DFT results

According to r2SCAN+rVV10, monoclinic WSi₄As₂P₄ (P2₁/m) has a cutoff MFP giving half of the total lattice thermal conductivity at 300 K by the BTE with the r2SCAN meta-GGA of 168.2 nm and a four-phonon (4ph) share of scattering among the phonons responsible for heat transport at 300 K from the Peierls–Boltzmann equation in r2SCAN of 5.1 %.

At the r²SCAN level, Ba4Y3AgAl4O15 (P63mc) shows a total magnetic moment per atom of 0.00 μB/atom.